First-principles data

Crystal & Space group & Case & observed & Method & Remark & Result \\
\hline
AgAlSe2 & P-4m2 & - & AgAlSe2 (chalcopyrite, I-42d): band gap 2.55 eV & HSE06 & - & theoretical electronic band gap 1.8 eV \\
LaBiO3 & C2/m & - & - & r²SCAN & - & reciprocal of the direction-averaged inverse hole effective mass 2.864 m₀ \\
CaGe2 & P4_2/mnm & - & - & WC & - & N(E) within ~0.2 eV of EF 0.321 states/eV per atom \\
Mn2HgGa & P4/mmm & on the lattice of Mn2ZnGa & - & MS-B86bl & - & N(E) within ~0.2 eV of EF 0.436 states/eV per atom; avg. Fermi velocity vF 4.476 10⁵ m/s; spin polarisation in the vicinity of the Fermi level -17.71 %; maximum site-projected spin moment 2.702 Bohr magnetons \\
YPd2Al3 & P6/mmm & on the lattice of UPd2Al3 & - & HSE06 & - & theoretical electronic band gap 0.0 eV \\
HfMnCoSn & F-43m & - & - & r²SCAN+rVV10 & - & heat of formation -0.2 eV/atom \\
LiNbRuGe & F-43m & - & - & PET-OMat-S+D3(BJ) (machine-learned potential) & - & volume 14 Å^3/atom \\
CrFe2Si3 & Cmmm & - & - & vdW-DF2 & doubtful: it includes the strain energy of another functional's geometry & heat of formation 0.1 eV/atom \\